First-principles data

Q: What does DFT-HSE06 give for O at an interstitial site near the interface between (001)-oriented bixbyite In<sub>2</sub>O<sub>3</sub> and an amorphous Al<sub>2</sub>O<sub>3</sub> overlayer (7.5 Å into the bixbyite In2O3 from interface 1, bonded to 1 In + 2 O at charge +2, bonded to 4 In at charge -2) (remark: one site in one model; one charge is only metastable; the defect moves or rebonds away from this site; its depth differs with its charge; this method missed its lab check; includes rebonding)?
A: The vertical level above valence band of bixbyite In2O3 (charge -1 to 0) is 0.54 eV, the relaxation energy after the vertical transition (charge -1 to 0) is 2.34 eV and the mass-weighted displacement ΔQ between the charge states (0/-1) is 17.2 amu^½ Å.